Computed values

Calculations on a Hf–H defect pair (Hf_Si–H_i) in α-quartz SiO2 (space group P3221) (charge state +1, C1 symmetry) with r2SCAN (remark: further local modes may be missing) yield a bond length H-O (at the defect) of 0.994 Å, a distance H···O (to the nearest acceptor that the defect's H faces) of 1.92 Å and a net spin moment of 0 μB. With PBEsol at r2SCAN's lattice, we obtain for a Mg–H defect pair (Mg_Zn–H_i) in ZnO (defect charge +1, Cs point symmetry) a bond length H-O (at the defect) of 0.981 Å, a distance H···O (to the nearest acceptor that the defect's H faces) of 2.578 Å and a mean distance from Mg to 4 O neighbours (for the defect's Mg) of 1.972 Å. With RPBE at r2SCAN's lattice, we obtain for a Li–H defect pair (Li_Ga–H_i) in beta-Ga2O3 (Ga site with CN = 4, q = +1, Cs defect geometry) (remark: further local modes may be missing) a bond length H-O (at the defect) of 0.975 Å and a distance H···O (to the nearest acceptor that the defect's H faces) of 2.176 Å. Calculations on a Ca–H defect pair (Ca_Al–H_i) in α-Al2O3 (space group R-3c) (charge state 0, C1 symmetry) with PBEsol at r2SCAN's lattice yield a bond length H-O (at the defect) of 1.006 Å and a distance H···O (to the nearest acceptor that the defect's H faces) of 1.738 Å. With PBEsol at r2SCAN's lattice, we obtain for a Zn–H defect pair (Zn_In–H_i) in c-In2O3 (charge state 0, C1 symmetry) a bond length H-O (at the defect) of 1.036 Å and a distance H···O (to the nearest acceptor that the defect's H faces) of 1.563 Å. With RPBE at r2SCAN's lattice, we obtain for La on Hf's site next to interstitial H in HfZrO4 (space group Pc) (polar orthorhombic phase, Hf and Zr in alternate (001) planes, charge 0, C1 symmetry) a bond length H-O (at the defect) of 0.979 Å and a distance H···O (to the nearest acceptor that the defect's H faces) of 1.902 Å. With PBEsol at r2SCAN's lattice, we obtain for interstitial H next to interstitial O in monoclinic ZrO2 (space group P21/c) (charge +1, at a 3-fold site of O, C1 symmetry) a bond length H-O (at the defect) of 0.993 Å, a distance H···O (to the nearest acceptor that the defect's H faces) of 1.849 Å and a bond length O-O (at the defect) of 1.478 Å. With r2SCAN, we obtain for a vacancy of Zn next to interstitial H in InGaZnO4 (space group P2/m) (Ga and Zn ordered in rows, charge -1, Cs symmetry) a bond length H-O (at the defect) of 0.980 Å, a distance H···O (to the nearest acceptor that the defect's H faces) of 2.311 Å and a net spin moment of 0 μB. Calculations on a H–O defect pair (H_i–O_i) in monoclinic HfO2 (C1-symmetric defect at the 3-fold O site, q = +1) with HSE06 at r2SCAN's lattice yield a bond length H-O (at the defect) of 0.972 Å, a distance H···O (to the nearest acceptor that the defect's H faces) of 1.865 Å and a bond length O-O (at the defect) of 1.457 Å. With PBEsol at r2SCAN's lattice, we obtain for the H interstitial (H_i) in anatase (TiO2) (defect charge +1, Cs point symmetry) a bond length H-O (at the defect) of 0.991 Å and a distance H···O (to the nearest acceptor that the defect's H faces) of 2.087 Å.